According to r2SCAN+rVV10, HgCd$_{2}$S$_{3}$ in Cc has a shear modulus of 15 GPa and a Young's modulus of 42 GPa. According to DFT (r2SCAN), KSnIBr$_{2}$ in Pnma has a shear modulus of 7 GPa and a Young's modulus of 18 GPa.